Simulation summary

Task: estimate the r²SCAN result for TiGa2O5 (C2/c, no. 15).
Answer: mean Bader charge (Ga) 2.02 e, mean Bader charge (Ti) 2.38 e and mean Bader charge (O) -1.28 e

Task: estimate the r2SCAN+U result for V3Fe2P6O24Te (P1, no. 1).
Answer: sizes of spin moments (with spin-orbit coupling, Fe) 3.52 μB